Computed values

r2SCAN run on P21/c monoclinic phase of HfO₂ with Sr dopants at 3.12% of cation sites and charge-neutralizing O vacancies at 1.56% of sites, lattice-matched to the polar phase's (111) plane under +3% biaxial strain, own minimum-energy orientation, cation disorder from a single Hf₃₁SrO₆₃ SQS (remark: not checked against measurements) finished: pseudocubic short-axis length = 4.986 angstrom, pseudocubic lattice parameter bpc, with apc ≤ bpc ≤ cpc = 5.166 angstrom, longest pseudocubic axis = 5.336 angstrom
r2SCAN+rVV10 run on single W adatom on Ir(1 ML, pseudomorphic)/Ru(0001) (remark: not checked against measurements; the added element's arrangement is assumed) finished: adatom migration barrier for hopping in the most favorable direction = 0.697 eV
r2SCAN run on Cu (copper) (Fm-3m, #225), jump of one solute Fe atom into a neighboring Cu vacancy, jump distance 2.53 Å, fractional displacement (0, 0.5, 0.5) (remark: not checked against measurements) finished: forward hop barrier = 0.70 eV
transition-state theory on r2SCAN+rVV10 run on bare W(110) surface, reaction Ta(NtBu)(NMe2)3 → Ta(NtBu)(NMe2)2* + NMe2* (Ta(NtBu)(NMe2)3 = (tert-butylimido)tris(dimethylamido)tantalum) at a full inhibitor layer of aniline (bound by aniline → C6H6N* + ½ H2; 2.0 per nm²), lateral cell area 1.48 nm², under 10 Pa of gas (remark: not checked against measurements; with estimated vibrations) finished: log10 of the pre-exponential factor for the reaction from the adsorbed state in s⁻¹ at 250 °C = 9.1, common logarithm of the forward reaction rate coefficient (per second, from the adsorbed state) at 250 °C = 4.7
ωB97M-V//ωB97X-D3(BJ) run on the gas-phase dissociation SiEt(NMe2)2⁺ → SiEt(NMe2)⁺ + NMe2 (remark: not checked against measurements) finished: fragmentation energy at 0 K = 4.65 eV
HSE06-D3(BJ)//r2SCAN+rVV10 run on a-HfO₂ with a surface OH coverage of 6.7 per nm², tetrakis(tert-butoxo)hafnium adsorbed on a full inhibitor layer of aniline (bound by aniline + OH* → C6H6N* + H2O; 4.2 per nm²), 1.19 nm² periodic slab model (remark: not checked against measurements; crowded by its periodic images; one patch of a glass that a learned potential made) finished: adsorption energy of the intact molecule, negative when bound = -1.08 eV
LAK on r2SCAN geometries run on amorphous In-Zn oxide (In:Zn = 1:5), interstitial H (charge 0; as H on metal; nearest metals Zn at 1.8 Å, In at 2.0 Å, Zn at 2.8 Å, Zn at 2.9 Å and Zn at 3.0 Å) (remark: not checked against measurements; a learned potential made the glass; the structure isn't a minimum in HSE06; this form is never the stable one in HSE06) finished: standard deviation of the full EPR spectrum due to In, Ga and H hyperfine splittings = 23.5 mT, rms EPR linewidth ΔB_rms (whole pattern, In, Ga and H hyperfine structure, top-contributing nucleus left out) = 15.4 mT, spin participation ratio (as a fraction of a cell of about 150 atoms) = 0.050
r2SCAN run on nitrogen substituting for oxygen in amorphous InGaZnO₄ generated with a cooling rate of 3 K/ps, EF at the CBM, chemical potentials referenced to ½N₂ and ½O₂ (remark: a learned potential made the glass; not checked against measurements, and a related check on crystals missed) finished: σ(E_f) over sites, q = +1 = 0.39 eV, σ(E_f) over sites, q = -1 = 0.31 eV
RPBE + defect scattering theory run on Al2Y (Fd-3m) (remark: not checked against measurements; this defect holds the excess only above a site fraction of about 6e-12 at 400 °C) finished: residual resistivity per at.% excess Al in the dilute limit, with Al_Y antisite defects = 29.8 micro-ohm cm
HSE06 (relaxed in HSE06) + transition-state theory with r2SCAN prefactors run on a-In-Ga-O (In:Ga = 1:5) containing an H_i defect, sample-averaged (remark: a learned potential made the glass; the activation energy is too high, to judge by measurements) finished: Ea from an Arrhenius fit of the defect diffusivity over 100–400 °C, charge state +1 = 1.37 eV
LDA run on an SnS-type monolayer of GeSe, at -1% biaxial strain, uniform polarization reversal at fixed lattice (remark: not checked against measurements) finished: switching energy barrier = 14.21 meV per 4-atom cell
optB88-vdW//rev-vdW-DF2 run on Ru(CH₃C(CH₂)C(CH₂)CH₂) adsorbed at the (100) face of RuAl with Al termination (remark: the same calculation in rev-vdW-DF2 missed its lab check) finished: formation energy referenced to solid Ru and gas-phase CH₄ and H₂ = 5.02 eV
r2SCAN+rVV10 run on one Co atom on free-standing monolayer 1H-WS2 with two S vacancies, one in each face and as close as they can be (remark: this method missed its lab check) finished: binding energy at the most stable site, relative to the free atom (positive = bound) = 3.39 eV, saddle-point energy for permeation relative to the free atom = -0.86 eV, E_f at the lowest-energy site (μ_Co = bulk Co) = 1.50 eV, energy relative to bulk Co at the transition state for passing through = 4.03 eV, energy relative to an adatom on the pristine sheet at its deepest site = -1.25 eV, energy of the penetration transition state referenced to the adatom on the pristine sheet = 1.28 eV
r2SCAN-D4/SMD//B3LYP-D4 with no outer waters and a literature proton hydration energy run on reaction [Zn(C₆H₅N₃)(H₂O)₅]²⁺ ⇌ [Zn(C₆H₄N₃)(H₂O)₅]⁺ + H⁺ in aqueous solution, ligand, in any protonation state: benzotriazole (remark: the same calculation in ωB97M-V/SMD missed its lab check; the method's mean absolute error on like measurements is 4.0 log units) finished: acid dissociation exponent at 25 °C = 4.9
ωB97M-V//r2SCAN+rVV10 run on RuO₄(ads) on a-Al₂O₃, OH site density 7.2 /nm², molecular adsorption, coverage 0.90 nm⁻² (remark: not checked against measurements; one small patch, and a learned potential made the glass; the surface is metastable, as it has a lower form) finished: adsorption energy (negative if bound) = -0.80 eV
r2SCAN with a full core hole run on a-In–Ga–Zn–O with cation ratio In:Ga:Zn = 1:3:6, O atom (neighbours Ga at 1.90 Å (which has 4 O), Zn at 1.99 Å (4 O), Zn at 2.02 Å (4 O), Zn at 2.10 Å (5 O)), pristine structure from quench run 4, 1 eV line broadening, absolute energy scale set by the measured peak of ZnO (remark: not checked against measurements; a learned potential made the glass) finished: O K-edge absorption intensity at the top of peak 1 of 3 (as a cross section) = 1.06 Mb, absolute height of the 2nd of 3 peaks in the oxygen K-edge absorption spectrum = 0.92 Mb, absolute height of the 3rd of 3 oxygen K-edge absorption peaks = 0.46 Mb
HSE06 run on ordered Hf₀.₅Zr₀.₅O₂ (P2₁, #4), sodium at the hafnium position (Na_Hf), atomically ordered alloy (remark: the host's gap may be too narrow) finished: (-1/0) level relative to the valence band maximum = 1.09 eV, (-1/0) level's depth below the conduction band minimum = 4.66 eV, (-3/-1) level relative to the valence band maximum = 1.54 eV, (-3/-1) level's depth below the conduction band minimum = 4.21 eV
r2SCAN+rVV10 run on β-Si3N4(0001) with 6.0 NH2 and 6.0 NH per nm², band of the Si-N stretch of NH2 bonded to Si (mixed with the motion of the slab's own bonds; one mode per cell) at the reacting site before the step N-H* + SiMe3Cl → N-SiMe3* + HCl, 1.5 nm² cell (remark: such values missed their lab check in r2SCAN+rVV10) finished: harmonic vibrational wavenumber ν̃ = 837 cm^-1, ω_harm (D in place of H) = 794 cm^-1
harmonic transition-state theory on RPBE//rev-vdW-DF2 run on CH₂NH₂* dissociation to CH₂* + NH₂* on Al₃Ta(110)-Al finished: log₁₀ of the forward rate constant kf (s⁻¹) at 200 °C = -1.1, log₁₀ of the forward rate constant kf (s⁻¹) at 300 °C = 1.6, log₁₀ of the forward rate constant kf (s⁻¹) at 400 °C = 3.5, log10 of the reverse rate constant in s⁻¹ at 300 °C, per site at unit coverages = -4.8
PBEsol on HSE06 geometries run on diamond cubic Si (Fd-3m), Ta on Si's site, charge -1, spin 1, about Td symmetry, nucleus: Si with 3 Si at 2.34 Å and 1 Ta at 2.49 Å, 2.49 Å from the atom with the most spin, mean of 4 alike (remark: the isotropic part lacks core polarization) finished: isotropic hyperfine constant a(²⁹Si) = 18.5 MHz, ²⁹Si anisotropic HFCC A_aniso (A∥ = A_iso + 2A_aniso) = 0.37 MHz
optB88-vdW//rev-vdW-DF2 run on Al(N(CH₃)₂)2Cl* → Al(N(CH₃)₂)2* + Cl* on the Al-terminated Al₃Ti(110) surface (remark: the same calculation in rev-vdW-DF2 missed its lab check) finished: activation energy from the adsorbed reactant = 0.43 eV, transition-state energy referenced to the vapour-phase reactant = -2.41 eV
ωB97M-V//ωB97X-D3(BJ) run on AsBr₂⁺ + O dissociation channel of the isolated, rearranged AsOBr₂⁺ ion (remark: not checked against measurements) finished: fragmentation energy at 0 K = 2.77 eV
transition-state theory on rev-vdW-DF2//r2SCAN+rVV10 run on Ir(111) with 1.0 O per nm² on its terrace, etch step *IrO2 + *O → IrO3(g) (the Ir is an adatom, and takes O from the terrace), 1.02 nm² cell (remark: not checked against measurements; a higher saddle may lie on the way; the products lie above the transition state) finished: log10 k for crossing the barrier at 25 °C (k in s⁻¹) = -4.2, log10 k for crossing the barrier at 250 °C (k in s⁻¹) = 3.1, log10 k for crossing the barrier at 600 °C (k in s⁻¹) = 7.0
HSE06 on r2SCAN+rVV10 geometries run on antipolar orthorhombic (Pbca) HfO2 with Ti on 18.8% of the cation sites, stress-free, one quasi-random Hf26Ti6O64 cell (remark: not checked against measurements) finished: theoretical energy gap (counting any defect levels) = 4.30 eV
r2SCAN+rVV10 run on native oxide of molybdenum, modeled as amorphous MoO₃ with 4.1 OH per nm², reaction Ru(tmm)(CO)3 → Ru(tmm)(CO)2* + CO (Ru(tmm)(CO)3 = tricarbonyl(trimethylenemethane)ruthenium) at a full inhibitor layer of 3-hexyne (bound by hexyne + H* → C6H11*; 2.7 per nm²), 1.46 nm² periodic slab model (remark: an unconfirmed saddle; one patch of a glass that a learned potential made) finished: TS bond length of the reacting Ru–O pair = 2.47 angstrom, TS bond length of the reacting Ru–C pair = 2.74 angstrom
r2SCAN+rVV10 run on Cu_5 on the (101) face of α-cristobalite SiO₂, single silanol number 4.9 OH/nm², most stable configuration found, no reaction with the surface (remark: this method missed its lab check; may include a change of the surface itself; the flat form isn't level) finished: energy gain per atom on clustering of isolated adatoms (positive if clustering is favourable) = 1.51 eV, detachment energy of one atom to an isolated adatom = 1.83 eV, energy per atom relative to the bulk metal = 1.94 eV, binding energy per atom relative to free atoms (positive = bound) = 2.19 eV, dissociation energy into adsorbed 3-atom and 2-atom clusters = 1.60 eV
HSE06 on r2SCAN geometries run on a-In–Ga–Zn–O with cation ratio In:Ga:Zn = 3:2:1, O atom (bonded to 2 In, 1 Ga and 1 Zn at 1.91 to 2.18 Å), defect-free quenched configuration #2 (remark: such values missed their lab check; a learned potential made the glass) finished: NQCC C_Q for ¹⁷O = -2.34 MHz
vdW-DF2 run on HBr adsorbed on TiN(111), with a full layer of O in the places of the next N, and H on one O in three, coverage 1.08 per nm², reacted: split into Br (unbound) and H (on O), 1 Br-H bond opened (remark: not checked against measurements; an idealized termination; other products may be lower) finished: reactive adsorption energy E_ads vs. gas-phase adsorbate (more negative = stronger binding) = -0.41 eV
r2SCAN+rVV10 run on bare Mo(110) surface, reaction [C4H9S]* + Mo(MeCp)(CO)2(NO) → [C4H9S]Mo(MeCp)(CO)(NO)* + CO (Mo(MeCp)(CO)2(NO) = dicarbonyl(methylcyclopentadienyl)(nitrosyl)molybdenum) at a full inhibitor layer of butanethiol (bound by BuSH → C4H9S* + ½ H2; 5.9 per nm²), less one molecule per cell,, 1.54 nm² periodic slab model (remark: not checked against measurements; from a constrained structure, not a true saddle; the top may be a constrained point on the way into the layer) finished: ΔETS (vs. separated reactants) = 1.47 eV
r2SCAN+rVV10 run on anatase-based superlattice with TiO₂ and SnO₂ layers parallel to the (001) plane, period of 2 + 2 cation planes, relaxed to zero stress (remark: not checked against measurements) finished: energy relative to 0.5 anatase TiO2 + 0.5 rutile SnO2 = 235.3 meV per formula unit
PBE0-D3(BJ) on r2SCAN+rVV10 geometries run on Si₃₆O₇₅H₆ model of amorphous SiO₂ with a 1:6 OH-to-Si ratio, reaction Si-O + HCl → Si-Cl + H-O of one molecule with one Si-O bond, a single 1.61 Å bond, picked for its low product energy, between the attacked Si (bound to 4 O) and the leaving O (bound to 2 Si, bond angle 141°) (remark: the glass is a bond-switching model) finished: theoretical zone-center band gap of the bare supercell before adding the molecule = 8.18 eV, theoretical zone-centre energy gap of the cell before the neighbouring molecule reacts = 7.48 eV, theoretical transition-state band gap at Γ = 6.84 eV, theoretical Eg(Γ) of the product cell = 8.03 eV
ωB97M-V/SMD//B3LYP-D4 with 12 explicit outer waters run on [Sc(C₄H₄O₆)(H₂O)₄]⁺(aq), pentagonal bipyramidal, singlet, ligand bound by 1 alcohol OH and 2 carboxyl O, protonated at alcohol O and coordinated alcohol O; ligand, in any protonation state: L-tartrate finished: total outer-water charge (IAO) = 0.43 e